Q: What does PW91 give for an arsenic-on-silicon substitution (next to 3 C and 1 Si) in ordered Ge₁.₅Si₁.₅C in R3m (on 1 of 12 sublattice sites) (remark: doubtful: it includes the strain energy of another functional's geometry)?
A: The substitutional energy is 0.95 eV.

Task: estimate the PBE+D3 result for a carbon-on-nitrogen substitution (site 1 of 6) in InGa₅N₆ in Cm (on 1 of 18 sublattice sites) (remark: doubtful: it includes the strain energy of another functional's geometry).
Answer: substitutional energy 3.30 eV

Task: estimate the DFT-PBE result for a bismuth-on-germanium substitution (next to 2 Ge, 2 Ni and 4 Pd) in PdNiGeSi in Pm (on 1 of 8 sublattice sites) (remark: doubtful: it includes the strain energy of another functional's geometry).
Answer: substitutional energy 1.46 eV

Task: estimate the DFT-PBE result for a tin-on-arsenic substitution in KCu₄As₂ in R-3m (on 1 of 8 sublattice sites).
Answer: substitutional energy 0.61 eV